formula; symmetry; system; method; remark; result
cubic CoSi₂; Fm3̄m; freestanding (111) thin film (t = 3.07 nm), atomic layers: 30, termination: Si on Co (both surfaces), as-cut outer layer spacing: 0.77 Å, adsorbate: N (ordered, top surface), coverage: 8.2 atoms/nm², temperature: 300 K, current direction: [101̄]; RPBE on rescaled r2SCAN geometries; not checked against measurements; "ballistic conductance per unit width 27.1 G₀/nm; ballistic conductance per unit cross-sectional area 0.676 ×10¹⁵ S/m²; ballistic conductance per area normalized to the bulk value 0.863; σ/σ_bulk in the constant relaxation time approximation with τ = τ_bulk 0.659; G_bal/G_bal,clean along the same crystal direction 0.922"
cubic W; Im3̄m; freestanding (110) thin film (t = 2.92 nm), [11̄1̄] transport, 13 ML slab, 300 K; r2SCAN; not checked against measurements; "ballistic conductance per unit width 34.7 G₀/nm; ballistic conductance per unit cross-sectional area 0.921 ×10¹⁵ S/m²; ballistic conductance per area normalized to the bulk value 1.10; σ/σ_bulk in the constant relaxation time approximation with τ = τ_bulk 0.945"
hexagonal TaN; P6̄m2; freestanding (0001) thin film (t = 1.88 nm), 13 atomic layers thick, Ta-terminated top and bottom, current in the [11̄00] direction at 300 K; PBEsol on rescaled r2SCAN geometries; "not checked against measurements; functionals differ widely on its moments"; "conductance per unit width in the ballistic limit (Fermi energy shifted by -0.2 eV) 10.6 G₀/nm; conductance per unit width in the ballistic limit (Fermi energy shifted by -0.1 eV) 10.2 G₀/nm; conductance per unit width in the ballistic limit (Fermi energy shifted by +0.1 eV) 7.50 G₀/nm; conductance per unit width in the ballistic limit (Fermi energy shifted by +0.2 eV) 6.26 G₀/nm"
cubic RuSi; Pm3̄m; freestanding (100) thin film (t = 1.02 nm), 7 atomic layers thick, Si-terminated top and bottom, current in the [011] direction at 300 K; RPBE on rescaled r2SCAN geometries; "not checked against measurements; functionals differ widely on its moments"; "conductance per unit width in the ballistic limit (Fermi energy shifted by -0.2 eV) 9.12 G₀/nm; conductance per unit width in the ballistic limit (Fermi energy shifted by -0.1 eV) 10.3 G₀/nm; conductance per unit width in the ballistic limit (Fermi energy shifted by +0.1 eV) 10.8 G₀/nm; conductance per unit width in the ballistic limit (Fermi energy shifted by +0.2 eV) 10.1 G₀/nm"
tetragonal MoSi₂; I4/mmm; freestanding (110) thin film (t = 1.81 nm), [11̄0] transport, 8 ML slab, 300 K; r2SCAN; not checked against measurements; "ballistic conductance per unit width 6.19 G₀/nm; ballistic conductance per unit cross-sectional area 0.264 ×10¹⁵ S/m²; ballistic conductance per area normalized to the bulk value 2.35; σ/σ_bulk in the constant relaxation time approximation with τ = τ_bulk 1.35"
hexagonal Os; P6₃/mmc; freestanding (0001) thin film (t = 1.73 nm), [112̄0] transport, 8 ML slab, 300 K; r2SCAN; not checked against measurements; "conductance per unit width in the ballistic limit (Fermi energy shifted by -0.2 eV) 27.9 G₀/nm; conductance per unit width in the ballistic limit (Fermi energy shifted by -0.1 eV) 28.8 G₀/nm; conductance per unit width in the ballistic limit (Fermi energy shifted by +0.1 eV) 30.1 G₀/nm; conductance per unit width in the ballistic limit (Fermi energy shifted by +0.2 eV) 30.5 G₀/nm"
cubic Ag; Fm3̄m; freestanding (110) thin film (t = 0.44 nm), [001] transport, 3 ML slab, 300 K; RPBE on rescaled r2SCAN geometries; not checked against measurements; "conductance per unit width in the ballistic limit (Fermi energy shifted by -0.2 eV) 4.83 G₀/nm; conductance per unit width in the ballistic limit (Fermi energy shifted by -0.1 eV) 4.94 G₀/nm; conductance per unit width in the ballistic limit (Fermi energy shifted by +0.1 eV) 5.07 G₀/nm; conductance per unit width in the ballistic limit (Fermi energy shifted by +0.2 eV) 5.13 G₀/nm"
cubic Rh; Fm3̄m; freestanding (110) thin film (t = 0.67 nm), 5 atomic planes, ordered array of 9.8 F adatoms per nm² on the upper surface, at 300 K, current flow in the [001] direction; r2SCAN; "not checked against measurements; magnetic here, unlike the bulk, perhaps spuriously; functionals differ widely on its moments"; "conductance per unit width in the ballistic limit (Fermi energy shifted by -0.2 eV) 9.55 G₀/nm; conductance per unit width in the ballistic limit (Fermi energy shifted by -0.1 eV) 9.12 G₀/nm; conductance per unit width in the ballistic limit (Fermi energy shifted by +0.1 eV) 8.05 G₀/nm; conductance per unit width in the ballistic limit (Fermi energy shifted by +0.2 eV) 8.34 G₀/nm"